Computed values

When CrSi (chromium monosilicide) (space group No. 129) is calculated with r2SCAN, the mean atoms-in-molecules (AIM) charge on Cr is 0.31 e and the mean atoms-in-molecules (AIM) charge on Si is -0.31 e.

When the Mg-Pd-Pt compound Mg₃Pd₂Pt₂ (space group No. 12) is calculated with r2SCAN, the mean atoms-in-molecules (AIM) charge on Mg is 1.60 e, the mean atoms-in-molecules (AIM) charge on Pd is -1.10 e and the mean atoms-in-molecules (AIM) charge on Pt is -1.30 e.

When AlSn4S6 (space group Cc) is calculated with r2SCAN+rVV10, the mean atoms-in-molecules (AIM) charge on Al is 2.34 e, the mean atoms-in-molecules (AIM) charge on Sn is 1.11 e and the mean atoms-in-molecules (AIM) charge on S is -1.13 e.

When the Ti-Nb-Mn compound Ti₂NbMn (space group No. 123) is calculated with r2SCAN, the mean atoms-in-molecules (AIM) charge on Ti is 1.03 e, the mean atoms-in-molecules (AIM) charge on Nb is -0.61 e and the mean atoms-in-molecules (AIM) charge on Mn is -1.45 e.

We ran r2SCAN+rVV10 on CsK2Cd2Cl7 (space group I4/mmm) and found that its mean atoms-in-molecules (AIM) charge on Cs is 0.88 e, its mean atoms-in-molecules (AIM) charge on K is 0.89 e, its mean atoms-in-molecules (AIM) charge on Cd is 1.23 e and its mean atoms-in-molecules (AIM) charge on Cl is -0.73 e.

When C₈H₁₇B₁₀NO (space group No. 4) is calculated with r2SCAN+rVV10, the mean atoms-in-molecules (AIM) charge on C is -0.27 e, the mean atoms-in-molecules (AIM) charge on H is -0.29 e, the mean atoms-in-molecules (AIM) charge on B is 0.95 e, the mean atoms-in-molecules (AIM) charge on O is -1.19 e and the mean atoms-in-molecules (AIM) charge on N is -1.32 e.

When C₁₀H₁₀Cl₂N₂O₈ (space group No. 14) is calculated with r2SCAN+rVV10, the mean atoms-in-molecules (AIM) charge on C is 0.22 e, the mean atoms-in-molecules (AIM) charge on H is 0.23 e, the mean atoms-in-molecules (AIM) charge on O is -1.06 e, the mean atoms-in-molecules (AIM) charge on N is -1.35 e and the mean atoms-in-molecules (AIM) charge on Cl is 3.32 e.

When the Ti-Zn-Al compound Ti₁₂ZnAl₃ (space group No. 123) is calculated with r2SCAN, the mean atoms-in-molecules (AIM) charge on Ti is 0.47 e, the mean atoms-in-molecules (AIM) charge on Zn is -1.56 e and the mean atoms-in-molecules (AIM) charge on Al is -1.37 e.

When TiAl (titanium aluminide) (space group No. 141) is calculated with r2SCAN, the mean atoms-in-molecules (AIM) charge on Ti is 0.80 e and the mean atoms-in-molecules (AIM) charge on Al is -0.80 e.

We ran r2SCAN on Mn6FePt (space group P4/mmm) and found that its mean atoms-in-molecules (AIM) charge on Mn is 0.32 e, its mean atoms-in-molecules (AIM) charge on Fe is -0.32 e and its mean atoms-in-molecules (AIM) charge on Pt is -1.60 e.

When the Y-Ta-Al compound YTa₂Al₄ (space group No. 139) is calculated with r2SCAN, the mean atoms-in-molecules (AIM) charge on Y is 1.57 e, the mean atoms-in-molecules (AIM) charge on Ta is -0.21 e and the mean atoms-in-molecules (AIM) charge on Al is -0.29 e.

When LiBrO4·H2O (space group C2/c) is calculated with r2SCAN, the mean atoms-in-molecules (AIM) charge on Li is 0.92 e, the mean atoms-in-molecules (AIM) charge on H is 0.62 e, the mean atoms-in-molecules (AIM) charge on Br is 2.83 e and the mean atoms-in-molecules (AIM) charge on O is -1.00 e.

We ran r2SCAN on the Pr-Zn-Pb compound Pr₂Zn₅Pb (space group No. 63) and found that its mean atoms-in-molecules (AIM) charge on Pr is 1.45 e, its mean atoms-in-molecules (AIM) charge on Zn is -0.34 e and its mean atoms-in-molecules (AIM) charge on Pb is -1.18 e.

We ran r2SCAN on Sc6PdSn2 (space group P-62m) and found that its mean atoms-in-molecules (AIM) charge on Sc is 1.31 e, its mean atoms-in-molecules (AIM) charge on Pd is -3.23 e and its mean atoms-in-molecules (AIM) charge on Sn is -2.31 e.

We ran r2SCAN+rVV10 on TiNb4Te8 (space group P63/mmc) and found that its mean atoms-in-molecules (AIM) charge on Ti is 1.38 e, its mean atoms-in-molecules (AIM) charge on Nb is 1.12 e and its mean atoms-in-molecules (AIM) charge on Te is -0.73 e.

When the Ca-Pd-Pt compound Ca₂Pd₅Pt₅ (space group No. 47) is calculated with r2SCAN, the mean atoms-in-molecules (AIM) charge on Ca is 1.50 e, the mean atoms-in-molecules (AIM) charge on Pd is -0.19 e and the mean atoms-in-molecules (AIM) charge on Pt is -0.41 e.

We ran r2SCAN+rVV10 on C₃₀H₃₄O₈ (space group No. 2) and found that its mean atoms-in-molecules (AIM) charge on C is 0.25 e, its mean atoms-in-molecules (AIM) charge on H is 0.05 e and its mean atoms-in-molecules (AIM) charge on O is -1.16 e.

We ran r2SCAN on Hf3Zr3ZnBi2 (space group P-62m) and found that its mean atoms-in-molecules (AIM) charge on Hf is 0.78 e, its mean atoms-in-molecules (AIM) charge on Zr is 0.98 e, its mean atoms-in-molecules (AIM) charge on Zn is -1.87 e and its mean atoms-in-molecules (AIM) charge on Bi is -1.70 e.

When the Pt-Rh-In compound Pt₂RhIn (space group No. 123) is calculated with r2SCAN, the mean atoms-in-molecules (AIM) charge on Pt is -0.47 e, the mean atoms-in-molecules (AIM) charge on Rh is -0.11 e and the mean atoms-in-molecules (AIM) charge on In is 1.05 e.

We ran r2SCAN on AgSc(SeO₄)₂ (space group No. 148) and found that its mean atoms-in-molecules (AIM) charge on Ag is 0.78 e, its mean atoms-in-molecules (AIM) charge on Sc is 2.21 e, its mean atoms-in-molecules (AIM) charge on Se is 3.00 e and its mean atoms-in-molecules (AIM) charge on O is -1.12 e.

When lanthanum iridium zinc antimonide (La₂Ir₄ZnSb₃) (space group No. 115) is calculated with r2SCAN, the mean atoms-in-molecules (AIM) charge on La is 1.62 e, the mean atoms-in-molecules (AIM) charge on Ir is -1.13 e, the mean atoms-in-molecules (AIM) charge on Zn is 0.35 e and the mean atoms-in-molecules (AIM) charge on Sb is 0.31 e.

We ran r2SCAN on HfV₃C₂As₂ (space group No. 156) and found that its mean atoms-in-molecules (AIM) charge on Hf is 1.72 e, its mean atoms-in-molecules (AIM) charge on V is 1.36 e, its mean atoms-in-molecules (AIM) charge on C is -1.86 e and its mean atoms-in-molecules (AIM) charge on As is -1.03 e.

When C₇H₇N₅ (space group No. 14) is calculated with r2SCAN+rVV10, the mean atoms-in-molecules (AIM) charge on C is 0.54 e, the mean atoms-in-molecules (AIM) charge on H is 0.25 e and the mean atoms-in-molecules (AIM) charge on N is -1.11 e.

When the Ti-Ta-Nb compound TiTa₂Nb (space group No. 216) is calculated with r2SCAN, the mean atoms-in-molecules (AIM) charge on Ti is 1.00 e, the mean atoms-in-molecules (AIM) charge on Ta is -0.48 e and the mean atoms-in-molecules (AIM) charge on Nb is -0.03 e.